At the PBEsol level, vanadium replacing molybdenum at the 71-degree mixed (1/2)⟨111⟩ dislocation in cubic molybdenum (No. 229) (b = 1/2⟨111⟩, ξ ∥ ⟨111⟩, (110) glide plane, defect repeated periodically every 8.1 Å along the line) shows a bulk value of the shortest V bond length of 2.69 Å and a Lowdin charge of V, bulk of 0.31 e.